{"compound": "Nb2P2V3", "space_group": "#12", "method": "r2SCAN", "ΔEf [eV per atom]": -0.80}
{"compound": "MnO4V", "space_group": "#74", "method": "r2SCAN+U", "K0 [GPa]": 129}
{"compound": "Np3CmO8", "space_group": "#2", "method": "r2SCAN+U", "fully spin-polarised energy range at the top of the valence band [eV]": 1.73, "opposite-spin CBM relative to the overall CBM [eV]": 1.11}
{"compound": "ScZrTi2P2", "space_group": "I4mm", "method": "r2SCAN", "magnitude of the Zr quadrupole coupling constant [MHz]": 24.2, "max. NQR freq. (Zr) [MHz]": 7.27, "Ti-site Vzz [×10²¹ V/m²]": -2.25, "asymmetry parameter of the electric field gradient at Ti": 0.77, "magnitude of the Ti quadrupole coupling constant [MHz]": 13.4, "max. NQR freq. (Ti) [MHz]": 2.69}
{"compound": "AlCuGa2Ir2Zr3", "space_group": "#38", "method": "r2SCAN", "K0 [GPa]": 162}
{"compound": "Ga2HfMn", "space_group": "#123", "method": "r2SCAN", "ε′(633 nm)": 1.8, "imaginary permittivity ε″ at 633 nm": 19}
{"compound": "Ca7N6Rh", "space_group": "#72", "method": "r2SCAN", "G-modulus [GPa]": 48.9, "Young modulus [GPa]": 124, "Poisson coefficient": 0.27, "D_calc [g/cc]": 3.46, "hydrostatic bulk modulus [GPa]": 87.7, "elastic anisotropy (universal index)": 0.33}
{"compound": "BiBrMg2", "space_group": "#63", "method": "r2SCAN+rVV10 shifted to the HSE06 gap", "RI at 589 nm (along a)": 3.52, "nb(589 nm)": 2.56, "refractive index n in the crystallographic c direction at λ = 589 nm": 2.98}
{"compound": "La2PPd6", "space_group": "#166", "method": "r2SCAN", "G-modulus [GPa]": 28.4, "Young modulus [GPa]": 79.3, "Poisson coefficient": 0.39, "D_calc [g/cc]": 9.43, "hydrostatic bulk modulus [GPa]": 125, "elastic anisotropy (universal index)": 0.18}
{"compound": "S6SbSc2Tl3", "space_group": "#12", "method": "r2SCAN", "C46 [GPa]": 12.0}
{"compound": "MgMnNiRh", "space_group": "#216", "method": "r2SCAN", "L*": 78, "redness (a*)": 0.00, "b* value": 9, "C* (CIELAB color)": 9}
{"compound": "Rb2Ni2PoO6", "space_group": "C2/m", "method": "r2SCAN+U", "magnitude of ms(Ni) with SOC [μ_B]": 1.70}
{"compound": "Fe3RhZr2", "space_group": "#194", "method": "r2SCAN", "smallest iron–iron separation d_min [Å]": 2.42, "minimum Fe–Rh interatomic distance [Å]": 2.59, "minimum Zr–Rh interatomic distance [Å]": 2.94}
{"compound": "LaCoRuP2", "space_group": "I-4m2", "method": "r2SCAN", "La 5d PDOS at EF (states/eV/La atom)": 0.51, "La 4f PDOS at EF (states/eV/La atom)": 0.11, "Co 3d PDOS at EF (states/eV/Co atom)": 0.39, "Ru 4d PDOS at EF (states/eV/Ru atom)": 0.31, "P 3p PDOS at EF (states/eV/P atom)": 0.16}
{"compound": "La2Pd3AuGa4", "space_group": "P-4m2", "method": "r2SCAN", "ε′(633 nm)": -8.0, "imaginary permittivity ε″ at 633 nm": 14}
{"compound": "SiSr2Zn", "space_group": "#11", "method": "r2SCAN", "average Bader volume of Sr [Å^3]": 22.7, "average Bader volume of Zn [Å^3]": 32.4, "average Bader volume of Si [Å^3]": 40.3}
{"compound": "Ni2ScAsO6", "space_group": "R3", "method": "r2SCAN+U", "mh* (ab plane) [m₀]": 8.4, "mh* along c [m₀]": 5.2}
{"compound": "BaCaO4Ti", "space_group": "#11", "method": "r2SCAN shifted to the HSE06 gap", "photon energy at which the direct absorption coefficient reaches 1 μm⁻¹ [eV]": 5.84, "calculated absorption onset relative to the band gap [eV]": 0.16, "photon energy at which the direct absorption coefficient reaches 10 μm⁻¹ [eV]": 6.22, "absorption coefficient at 589 nm from direct transitions [per μm]": 0.00, "ideal solar cell efficiency η (thickness L = 0.5 μm, direct absorption) [%]": 0.0}
{"compound": "sodium molybdate (Na2MoO4)", "space_group": "#70", "method": "r2SCAN", "G-modulus [GPa]": 14.8, "Young modulus [GPa]": 39.4, "Poisson coefficient": 0.33, "D_calc [g/cc]": 3.27, "hydrostatic bulk modulus [GPa]": 36.6, "elastic anisotropy (universal index)": 6.5, "experimental value": "Na2MoO4 (cubic, H1_1 type, Fd-3m): density = 3.6 g/cm³"}
{"compound": "PrPdAl", "space_group": "P-62m", "method": "r2SCAN", "remark": "metallic, and in good metals electrons carry most of the heat", "K/μ": 2.56, "longitudinal acoustic velocity [km/s]": 4.36, "transverse wave speed cT [km/s]": 2.21, "average sound speed v_avg [km/s]": 2.48, "θD [K]": 265, "minimum lattice thermal conductivity κ_min [W/mK]": 0.63}
{"compound": "Al2SrTe4", "space_group": "#87", "method": "r2SCAN+rVV10", "energy above the hull (EAH) [meV atom⁻¹]": 80, "crystal binding energy relative to isolated atoms [eV per atom]": 3.70, "D_calc [g/cc]": 4.54, "ΔHf (incl. SOC) [eV per atom]": -0.910}
{"compound": "SrMg8Ga4", "space_group": "I4/mmm", "method": "r2SCAN", "mean Bader charge on strontium atoms [e]": 1.22, "mean Bader charge on gallium atoms [e]": -2.43}
{"compound": "LiPu2Rb3Se6", "space_group": "#12", "method": "r2SCAN+rVV10", "fully spin-polarised energy range at the top of the valence band [eV]": 0.56, "opposite-spin CBM relative to the overall CBM [eV]": 1.64}
{"compound": "Bi4Hf3Ni3", "space_group": "#220", "method": "r2SCAN", "cell volume per atom [Å³/atom]": 19.9}
{"compound": "Fe6AlGe", "space_group": "P4/mmm", "method": "r2SCAN", "ε′(633 nm)": -3.3, "imaginary permittivity ε″ at 633 nm": 19}
{"compound": "TlCuMn2Cl6", "space_group": "C2/c", "method": "r2SCAN+U+rVV10", "magnetic moment per atom [μ_B/atom]": 0.00}
{"compound": "Ca2Cu", "space_group": "#62", "method": "r2SCAN", "average Bader volume of Ca [Å^3]": 18.1, "average Bader volume of Cu [Å^3]": 48.3}
{"compound": "CaGa2Mg4", "space_group": "#136", "method": "r2SCAN", "Drude plasma energy ħΩ_p [eV]": 3.48, "r.m.s. Fermi speed [×10⁵ m/s]": 4.80, "figure of merit ρ0λ [×10⁻¹⁶ Ω m²]": 21.1, "lowest plasma frequency ωp [eV]": 3.25, "ωp,max [eV]": 3.92, "product of resistivity and electron mean free path along the most favourable axis [×10⁻¹⁶ Ω m²]": 17.5}
{"compound": "Ag2Cu3Sr", "space_group": "#191", "method": "r2SCAN", "reflectivity for light of wavelength 450 nm [%]": 55, "reflectivity for light of wavelength 550 nm [%]": 58, "reflectivity for light of wavelength 633 nm [%]": 74, "reflectivity for light of wavelength 650 nm [%]": 76}
{"compound": "PdSiSr2", "space_group": "#160", "method": "r2SCAN+rVV10", "ε′(633 nm)": -6.3, "imaginary permittivity ε″ at 633 nm": 5.8}
{"compound": "CeMnO4Rb2", "space_group": "#10", "method": "r2SCAN+U shifted to the HSE06 gap", "n at 589 nm along the indicatrix axis 32° from the crystallographic c axis": 1.87, "nb(589 nm)": 1.99, "RI at 589 nm (vibration direction 15° from a)": 2.08}
{"compound": "Ag6Ga3Sr2", "space_group": "#167", "method": "r2SCAN", "minimum Ag–Ga interatomic distance [Å]": 2.65, "minimum Sr–Ag interatomic distance [Å]": 3.29}